{"compound": "bare Ru(0001) surface", "system": "reaction Si(nPr)(OMe)3 → C6H15O3Si* + H* (by C-H scission; Si(nPr)(OMe)3 = trimethoxy(propyl)silane), 1.01 nm² of surface per supercell", "method": "rev-vdW-DF2//r2SCAN+rVV10", "remark": "not checked against measurements", "reaction energy (from the separated reactants to the adsorbed products, with the surface annealed) [eV]": -1.81}
{"compound": "a-InGaZnO4 obtained at a quenching rate of 270 K ps⁻¹", "system": "Ga atom (bonded to 4 O; 2.56 Å from the defect) at an O vacancy holding one H (charge +1; as H on metal; the missing O was bonded to 2 In and 2 Ga; nearest metals Ga at 1.9 Å, In at 2.2 Å, Ga at 2.6 Å, In at 2.8 Å and In at 3.5 Å)", "method": "HSE06 on r2SCAN geometries", "remark": "such values missed their lab check; a learned potential made the glass", "quadrupole coupling C_Q of ⁷¹Ga [MHz]": 32.5}
{"compound": "hydroxylated rutile SnO2(110), with 4.7 terminal OH and 4.7 bridging OH per nm², after replacing 9.3 OH per nm² by F", "system": "reaction OH(surface) + 1/2 F2(g) → F(surface) + 1/2 O2(g) + 1/2 H2(g), periodic surface cell, 1.29 nm² in area", "method": "r2SCAN+rVV10", "remark": "not checked against measurements; sensitive to the slab's thickness", "mean reaction energy (from zero up to this coverage) [eV]": -0.33}
{"compound": "Cu/Cu(111), single adatom at a B-type step with alternating Cu and Sb edge atoms", "method": "DFT (PBEsol)", "remark": "the same calculation in r2SCAN+rVV10 missed its lab check on metal adatoms; the adatom is metastable, as it's lower once it enters or rearranges the surface; the added element's arrangement is assumed", "adsorption energy at the step's foot, from the free atom (negative if bound) [eV]": -3.567}
{"compound": "amorphous oxide with a metal composition of In:Ga:Zn = 5:1:3", "system": "O atom (bonded to 1 Ga and 3 Zn; 3.19 Å from the defect) at an O vacancy holding one H (charge -1; as H on metal; the missing O was bonded to 1 Ga and 2 Zn; nearest metals Zn at 2.0 Å, Zn at 2.0 Å, Ga at 2.1 Å, In at 2.6 Å and Ga at 3.3 Å)", "method": "r2SCAN meta-GGA", "remark": "not checked against measurements; a learned potential made the glass; metals trap two of the electrons, and in HSE06 such forms are almost never as stable as charge +1; without the cell's charged background, about 0.2 eV higher per unit of positive charge; with the core hole its sign may differ", "initial-state O 1s binding-energy shift (relative to its element's mean in the defect-free film) [eV]": 0.68, "initial-state O 1s binding-energy shift (relative to the same atom without the defect) [eV]": 0.11}
{"compound": "gaseous BuPO3H2", "system": "name: butylphosphonic acid", "method": "PBE0-D3(BJ)//ωB97X-D3(BJ)", "remark": "not checked against measurements", "adiabatic ionization energy (the cation is rearranged) [eV]": 8.36}
{"compound": "pristine NiSi(010) in the Pnma setting with b as the smallest lattice parameter", "system": "O atom (in O3Ru; bonded to Ru, and to 2 Ni of the surface) of reacted RuO4 (split into O3Ru (on Ni and Si) and O (on Si)), adsorption density 0.89 nm⁻²", "method": "r2SCAN on r2SCAN+rVV10 geometries", "remark": "the thin slab distorts; the surface is metastable, as it has a lower form; other products may be lower", "Bader charge of O (ground state) [e]": -0.82, "Bader charge of O (with the core hole, counting its charge) [e]": -0.65, "adsorbate's gain of Bader electrons with the core hole (which overstates the charge transfer)": 0.89}
{"compound": "the aqueous conversion of [ZnF3(H2O)2]⁻ (trigonal bipyramidal, singlet) to [ZnF3(H2O)3]⁻ (octahedral, singlet)", "system": "balanced by liquid water", "method": "ωB97M-V/SMD//B3LYP-D4 with 12 explicit outer waters and a learned potential's vibrations", "remark": "not checked against measurements; unsure by about 10 kJ/mol", "standard Gibbs energy change at 25 °C [kJ/mol]": 4.0}
{"compound": "diamond cubic Si", "space_group": "Fd-3m", "system": "In_Si-In_Si complex, charge -1, spin 1/2, about D3d symmetry, nucleus: Si with 3 Si at 2.33 to 2.34 Å and 1 In at 2.51 Å, 2.51 Å from the atom with the most spin, mean of 6 alike", "method": "HSE06 hybrid DFT", "net spin on the atom (in its Voronoi cell) [electrons]": 0.030, "net s spin on the atom (in its PAW sphere) [electrons]": 0.001, "net p spin on the atom (in its PAW sphere) [electrons]": 0.008, "net d spin on the atom (in its PAW sphere) [electrons]": 0.002}
{"compound": "Pt", "space_group": "Fm-3m", "system": "isolated [100] wire in vacuum, 1.25 nm in diameter,, longitudinal transport at 300 K, 32 atoms per period", "method": "DFT (PBEsol)", "remark": "not checked against measurements", "ballistic conductance [G₀]": 21.5, "ballistic conductance per cross-sectional area [×10¹⁵ S/m²]": 1.36, "ratio to the bulk's ballistic conductance per area": 0.621, "ratio to the bulk's conductivity (at the same constant relaxation time)": 0.295}
{"compound": "Mo", "space_group": "Im-3m", "system": "freestanding 0.67 nm (110) film, slab of 3 atomic layers, ordered H adlayer (7.1 atoms/nm²) on the top surface, 300 K, transport along [001]", "method": "r2SCAN meta-GGA", "remark": "not checked against measurements", "ballistic conductance per width [G₀/nm]": 10.9, "ballistic conductance per cross-sectional area [×10¹⁵ S/m²]": 1.26, "ratio to the bulk's ballistic conductance per area": 1.02, "ratio to the bulk's conductivity (at the same constant relaxation time)": 0.676, "ratio to the clean film's ballistic conductance (along the same crystal direction)": 0.847}
{"compound": "formation of one Al adatom and one surface-bound acac ligand from Al(acac) adsorbed on Ni(111)", "system": "acac: acetylacetonate", "method": "rev-vdW-DF2", "remark": "this method puts whole depositions too far uphill", "reaction energy (each species adsorbed separately) [eV]": 1.46}
{"compound": "wurtzite AlN with Ca on 12.5% of the cation sites and compensating vacancies on 4.17% of the N sites", "system": "no applied stress, one SQS realization with cell contents Al42Ca6N46, uniformly poled (one domain)", "method": "DFT-LDA", "remark": "not checked against measurements", "elastic constant C11 [GPa]": 289, "elastic constant C12 [GPa]": 123, "elastic constant C13 [GPa]": 107, "elastic constant C33 [GPa]": 267, "elastic constant C44 [GPa]": 93}
{"compound": "reaction chd* → cyclo[CH2CHCHCHCHCH]* + H* on Si-terminated Mo5Si3(110)", "system": "chd: 1,3-cyclohexadiene", "method": "harmonic transition-state theory on rev-vdW-DF2", "remark": "this method missed its lab check on barriers; the barrier may be too low, as DFT didn't follow the whole path", "log10 of the forward rate constant in s⁻¹ (200 °C)": 4.1, "log10 of the forward rate constant in s⁻¹ (300 °C)": 5.7, "log10 of the forward rate constant in s⁻¹ (400 °C)": 6.9, "log10 of the backward rate constant in s⁻¹ (300 °C, per site at unit coverages)": 6.1, "log10 of the reaction probability per collision from the gas (300 °C)": 0.0}
{"compound": "baddeleyite-type HfO2", "system": "Be_Hf", "method": "r2SCAN meta-GGA", "remark": "this charge state isn't settled", "distance from the Be atom to its nearest neighbour, O (charge +2) [Å]": 1.68, "displacement of the Be atom from the lattice site (charge +2) [Å]": 0.83, "distance from the Be atom to its nearest neighbour, O (charge +1) [Å]": 1.60, "displacement of the Be atom from the lattice site (charge +1) [Å]": 0.96, "distance from the Be atom to its nearest neighbour, O (charge -1) [Å]": 1.53, "displacement of the Be atom from the lattice site (charge -1) [Å]": 1.08}
{"compound": "the gas-phase oxidative addition RhH(CO)3 + H2 → RhH3(CO)3", "method": "CCSD(T)//ωB97X-D3(BJ)", "remark": "the same calculation in ωB97M-V missed its lab check on activation energies; a lower saddle may exist; its basis overbinds saddles with such heavy atoms, so the barrier is probably too low", "transition-state enthalpy at 298 K (relative to the separated reactants, singlet path, step 2 of 2) [kJ/mol]": 1.4}
{"compound": "gaseous AlEt2Cl", "system": "name: chlorodiethylaluminium", "method": "ωB97M-V//ωB97X-D3(BJ)", "vertical ionization energy [eV]": 9.44, "adiabatic ionization energy [eV]": 8.79}
{"compound": "a shorted capacitor of wurtzite GaN (0001) between Zr-ended ZrB2(0001) electrodes", "system": "8 cation planes thick, AlB2-type ZrB2 strained to fit the film, abrupt single-domain model, at the interface that the polarization points toward", "method": "r2SCAN+rVV10", "remark": "not checked against measurements; the film reconstructed here", "distance from the film's outermost cations to the electrode's first plane [Å]": 2.55, "buckling of the electrode's first plane [Å]": 0.00, "Bader charge of the nearer half of the electrode [e/nm²]": 8.97, "mean Bader charge of the film's outermost N [e]": -1.75, "greatest height of the film's N beyond its outermost cations [Å]": 0.99}
{"compound": "AlN", "space_group": "P6_3mc", "system": "lattice Al atom given an initial recoil energy, WZ, PKA coordinated by 4 N, 192 atoms, 0 K, [0.91 -0.22 -0.69 -1] recoil, 48° to a PKA→bonded neighbor vector, impact parameter b = 0.9 Å for N 4.3 Å downrange", "method": "r2SCAN molecular dynamics", "farthest excursion of the struck atom (after a recoil of 35.7 eV) [Å]": 3.42, "farthest excursion of the struck atom (after a recoil of 39.1 eV) [Å]": 3.72, "farthest excursion of the struck atom (after a recoil of 42.8 eV) [Å]": 4.70}
{"compound": "α-cristobalite SiO2(101) with 4.9 single silanols per nm²", "system": "N atom (in C10H24MoN3; bonded to 2 C and Mo) of the adsorbed product of the step O-H* + Mo(NtBu)2(NMe2)2 → O-Mo(NtBu)2(NMe2)* + HNMe2, coverage 0.61 per nm²", "method": "r2SCAN on r2SCAN+rVV10 geometries", "remark": "the product may have lower forms", "Bader charge of N (ground state) [e]": -1.21, "Bader charge of N (with the core hole, counting its charge) [e]": -1.16, "adsorbate's gain of Bader electrons with the core hole (which overstates the charge transfer)": 0.13}
{"compound": "LaF3 (0001) surface", "system": "ligand transfer F* + Hacac → acac* + HF, which hands acac to a top La atom (originally bonded to 9 F), periodic surface cell, 1.33 nm² in area", "method": "r2SCAN+rVV10", "remark": "other bonds change too", "Bader charge of the reacting La atom at the transition state [e]": 2.38, "Bader charge of the reacting F atom at the transition state [e]": -0.78, "Bader charge of the reacting H atom at the transition state [e]": 0.75}
{"compound": "H3PO4-mediated Si–O bond scission in aqueous Si(OH)3-OAl(OH)2(H2O) (a molecular model of aluminum silicate)", "system": "explicit solvation by 3 further H2O, 1 mol dm⁻³ etchant, by an associative mechanism", "method": "PBE0-D3(BJ)/SMD//B3LYP-D4", "remark": "this method missed its lab check; includes the metal's uptake of water; the metal may hold too few waters; forms with a further bridge, which can be much lower, were left out", "Gibbs energy of the reactant complex relative to the separated reactants (25 °C) [kJ/mol]": -24.7, "Gibbs energy of the first transition state relative to the separated reactants (Si-O forms and 2 H transfers, 25 °C) [kJ/mol]": 33.7, "Gibbs energy of the first intermediate relative to the separated reactants (adduct, 25 °C) [kJ/mol]": 19.2, "Gibbs energy of the second transition state relative to the separated reactants (H transfer, 25 °C) [kJ/mol]": 31.8, "Gibbs energy of the second intermediate relative to the separated reactants (adduct, 25 °C) [kJ/mol]": 26.0, "Gibbs energy of the third transition state relative to the separated reactants (Si-O breaks and 2 H transfers, 25 °C) [kJ/mol]": 36.1}
{"compound": "*SiHF → *SiH + *F on Mo3Si(110) (Si-terminated)", "method": "harmonic transition-state theory on rev-vdW-DF2", "remark": "this method missed its lab check on barriers", "log10 of the forward rate constant in s⁻¹ (200 °C)": 5.4, "log10 of the forward rate constant in s⁻¹ (300 °C)": 6.7, "log10 of the forward rate constant in s⁻¹ (400 °C)": 7.6, "log10 of the backward rate constant in s⁻¹ (300 °C, per site at unit coverages)": 7.7}
{"compound": "amorphous In-Ga oxide (In:Ga = 1:2)", "system": "Ga atom (bonded to 4 O; 3.60 Å from the defect) at an O vacancy holding two H (charge 0; as two H on metals; the missing O was bonded to 4 Ga; nearest metals Ga at 1.6 Å, Ga at 2.1 Å, Ga at 2.3 Å, Ga at 2.3 Å and Ga at 3.2 Å)", "method": "r2SCAN meta-GGA", "remark": "not checked against measurements; a learned potential made the glass; with the core hole its sign may differ", "initial-state Ga 1s binding-energy shift (relative to its element's mean in the defect-free film) [eV]": 0.40, "initial-state Ga 1s binding-energy shift (relative to the same atom without the defect) [eV]": 0.28}